Calculated properties

ScB5As6 in Amm2 was studied in rev-vdW-DF2, where its density equals 4.716 g/cm³, its mean distance to the nearest neighbour equals 2.045 Å, its lattice constant a equals 5.114 Å, its lattice constant b equals 3.421 Å, its lattice constant c equals 22.08 Å and its mean distance from the Sc site to its 3 nearest neighbours equals 2.628 Å.
ordered Mg0.5Cd0.5Co2O4 in F-43m (-1.5% (110) biaxial strain) was studied in PBE, where its density equals 5.875 g/cm³, its mean distance to the nearest neighbour equals 1.937 Å, its shortest distance from Mg to its first shell of neighbours equals 1.992 Å, its longest distance from Mg to its first shell of neighbours equals 2.014 Å and its strain normal to the (110) plane equals 1.495 %.
Within PBEsol, ZrS2 in Pca21 is found to have a density of 4.422 g/cm³, a mean distance to the nearest neighbour of 2.515 Å, a lattice constant a of 6.377 Å, a lattice constant b of 6.014 Å, a lattice constant c of 6.084 Å and a mean distance from the S site to its first shell of neighbours of 2.605 Å. Measurements on ZrS2 (hexagonal, P-3m1) find a density of 3.87 g/cm³.
double perovskite Ba2ZnMoO6 was studied in PBE, where its density equals 6.446 g/cm³, its mean distance to the nearest neighbour equals 2.152 Å, its lattice constant a equals 8.184 Å and its mean distance from the Zn site to its 6 nearest neighbours equals 2.153 Å. As measured, it has a = 8.103 Å.
NbSi4C5 in I-4m2 was studied in PBEsol, where its density equals 3.979 g/cm³, its mean distance to the nearest neighbour equals 1.913 Å, its lattice constant a equals 3.120 Å, its lattice constant c equals 22.75 Å and its mean distance from the Nb site to its 4 nearest neighbours equals 2.070 Å.
Within r2SCAN, KYZr2O6 in Amm2 is found to have a density of 4.776 g/cm³, a mean distance to the nearest neighbour of 2.145 Å, a lattice constant a of 8.282 Å, a lattice constant b of 5.762 Å, a lattice constant c of 5.923 Å and a mean distance from the Zr site to its 6 nearest neighbours of 2.090 Å.
CuGaS2 in P3m1 was studied in PBE, where its density equals 4.204 g/cm³, its mean distance to the nearest neighbour equals 2.271 Å, its lattice constant a equals 3.801 Å, its lattice constant c equals 6.231 Å and its shortest distance from Cu to another atom equals 2.283 Å. Experimentally, CuGaS2 (gallite, I-42d) has a density of 4.36 g/cm³.
AuO2 in Fm-3m was studied in r2SCAN, where its density equals 11.21 g/cm³, its mean distance to the nearest neighbour equals 2.225 Å, its lattice constant a equals 5.138 Å and its shortest distance from Au to another atom equals 2.225 Å.
Within PBEsol, PbSi5C6 in P3m1 is found to have a density of 5.056 g/cm³, a mean distance to the nearest neighbour of 1.902 Å, a lattice constant a of 3.177 Å, a lattice constant c of 15.77 Å and a mean distance from the Pb site to its 4 nearest neighbours of 2.161 Å.
bcc Rb (uniaxial [001] strain of +1%) was studied in PBEsol, where its density equals 1.668 g/cm³, its mean distance to the nearest neighbour equals 4.799 Å, its shortest distance from Rb to its first shell of neighbours equals 4.799 Å, its longest distance from Rb to its first shell of neighbours equals 4.799 Å and its mean transverse strain equals -0.589 %. When unstrained Rb (Im-3m) is measured, the density is 1.53 g/cm³ (at STP).
ordered Sc0.5Al0.5YN2 in P-42m was studied in PBE, where its density equals 4.155 g/cm³, its mean distance to the nearest neighbour equals 2.069 Å, its lattice constant a equals 5.006 Å, its lattice constant c equals 4.878 Å and its mean distance from the Y site to its 4 nearest neighbours equals 2.251 Å.
Within PBE+D3(BJ), NiZnNBr in R3m (remark: not the ground state) is found to have a density of 6.559 g/cm³, a mean distance to the nearest neighbour of 2.228 Å, a lattice constant a of 3.296 Å, a lattice constant c of 17.60 Å and a mean distance from the Ni site to its 3 nearest neighbours of 2.185 Å.
Within PBE+D3(BJ), ordered Hf0.5Ti0.5I4 in P2 is found to have a density of 5.417 g/cm³, a mean distance to the nearest neighbour of 2.708 Å, a lattice constant a of 6.891 Å, a lattice constant b of 8.238 Å, a lattice constant c of 7.054 Å and a β of the conventional cell of 108.1 °.
Al3AsSe3 in R3m was studied in PBEsol, where its density equals 4.266 g/cm³, its mean distance to the nearest neighbour equals 2.615 Å, its lattice constant a equals 7.906 Å, its lattice constant c equals 8.474 Å and its mean distance from the Al site to its 14 nearest neighbours equals 3.418 Å.
Within PBE, CuInO2 in R3m is found to have a density of 6.103 g/cm³, a mean distance to the nearest neighbour of 2.080 Å, a lattice constant a of 3.481 Å, a lattice constant c of 16.36 Å and a mean distance from the In site to its 4 nearest neighbours of 2.137 Å.
Within PBE, Cu2CdZn2O5 in R3m is found to have a density of 5.786 g/cm³, a mean distance to the nearest neighbour of 2.007 Å, a lattice constant a of 3.293 Å, a lattice constant c of 41.29 Å and a mean distance from the Cu site to its 4 nearest neighbours of 1.993 Å.
Within r2SCAN+rVV10, ZrMoS4 in P-6m2 is found to have a density of 4.320 g/cm³, a mean distance to the nearest neighbour of 2.492 Å, a lattice constant a of 3.366 Å, a lattice constant c of 12.36 Å and a mean distance from the S site to its 3 nearest neighbours of 2.492 Å.
Within PBE, ScB5N6 in P3m1 is found to have a density of 3.576 g/cm³, a mean distance to the nearest neighbour of 1.611 Å, a lattice constant a of 2.668 Å, a lattice constant c of 13.79 Å and a mean distance from the Sc site to its 4 nearest neighbours of 1.988 Å.
SnSi3O8 in Immm was studied in PBEsol, where its density equals 5.122 g/cm³, its mean distance to the nearest neighbour equals 1.804 Å, its lattice constant a equals 5.661 Å, its lattice constant b equals 6.058 Å, its lattice constant c equals 6.257 Å and its mean distance from the Sn site to its 6 nearest neighbours equals 1.998 Å.
chalcopyrite CuBSe2 was studied in r2SCAN, where its density equals 5.703 g/cm³, its mean distance to the nearest neighbour equals 2.163 Å, its lattice constant a equals 5.289 Å, its lattice constant c equals 9.670 Å and its mean distance from the B site to its 4 nearest neighbours equals 2.090 Å.
Within r2SCAN+D3(BJ), W3SnSe3Te5 in Pm is found to have a density of 8.556 g/cm³, a mean distance to the nearest neighbour of 2.683 Å, a lattice constant a of 6.140 Å, a lattice constant b of 3.456 Å, a lattice constant c of 14.14 Å and a β of the conventional cell of 91.88 °.
3R-NbS2 in R3m was studied in PBE+D3(BJ), where its density equals 4.709 g/cm³, its mean distance to the nearest neighbour equals 2.464 Å, its lattice constant a equals 3.299 Å, its lattice constant c equals 17.63 Å and its mean distance from the Nb site to its 6 nearest neighbours equals 2.465 Å. In experiments on it, the density is 4.4 g/cm³ (rhombohedral, 298 K) and a = 3.3, c = 17.92 Å (3R).
Within PBEsol, ordered In0.25Ga0.25Sc0.5N in P3m1 (P3m1 atomic arrangement with 30% mixed pairs) is found to have a density of 4.996 g/cm³, a mean distance to the nearest neighbour of 2.043 Å, a lattice constant a of 3.444 Å and a lattice constant c of 21.39 Å.
TiVNbCo9 in P4mm was studied in PBE, where its density equals 8.770 g/cm³, its mean distance to the nearest neighbour equals 2.493 Å, its lattice constant a equals 3.574 Å, its lattice constant c equals 10.70 Å and its mean distance from the V site to its 12 nearest neighbours equals 2.488 Å.
Within PBEsol, YGaAl2N4 in Pmmm is found to have a density of 5.391 g/cm³, a mean distance to the nearest neighbour of 2.107 Å, a lattice constant a of 3.045 Å, a lattice constant b of 4.484 Å, a lattice constant c of 6.059 Å and a mean distance from the Ga site to its 6 nearest neighbours of 2.109 Å.
Within PBEsol, CrFeSTe in P3m1 is found to have a density of 6.868 g/cm³, a mean distance to the nearest neighbour of 2.459 Å, a lattice constant a of 3.501 Å, a lattice constant c of 6.092 Å and a mean distance from the Fe site to its 7 nearest neighbours of 2.535 Å.
ordered ZnIn0.5Al1.5O4 in Cm was studied in PBEsol, where its density equals 4.846 g/cm³, its mean distance to the nearest neighbour equals 1.887 Å, its lattice constant a equals 17.17 Å, its lattice constant b equals 2.996 Å, its lattice constant c equals 6.068 Å and its β of the conventional cell equals 93.55 °.
Within r2SCAN, Pd3Au3Sn2 in R-3m is found to have a density of 13.49 g/cm³, a mean distance to the nearest neighbour of 2.754 Å, a lattice constant a of 4.549 Å, a lattice constant c of 23.64 Å and a mean distance from the Pd site to its first shell of neighbours of 2.848 Å.
ReSSe in R3m was studied in rev-vdW-DF2, where its density equals 8.794 g/cm³, its mean distance to the nearest neighbour equals 2.448 Å, its lattice constant a equals 3.156 Å and its mean distance from the Re site to its 6 nearest neighbours equals 2.484 Å.
ordered AlP0.25As0.25Sb0.5 in P3m1 was studied in PBEsol, where its density equals 3.749 g/cm³, its mean distance to the nearest neighbour equals 2.503 Å, its lattice constant a equals 4.139 Å, its lattice constant c equals 13.66 Å and its mean distance from the Al site to its 4 nearest neighbours equals 2.547 Å.
Within PBEsol, Li2MgGeO4 in C2/m is found to have a density of 4.120 g/cm³, a mean distance to the nearest neighbour of 1.963 Å, a lattice constant a of 9.770 Å, a lattice constant b of 2.906 Å, a lattice constant c of 5.059 Å and a β of the conventional cell of 101.2 °.
Pb3C2Ge in P3m1 was studied in PBE, where its density equals 8.409 g/cm³, its mean distance to the nearest neighbour equals 2.400 Å, its lattice constant a equals 3.986 Å, its lattice constant c equals 10.31 Å and its mean distance from the Pb site to its first shell of neighbours equals 2.385 Å.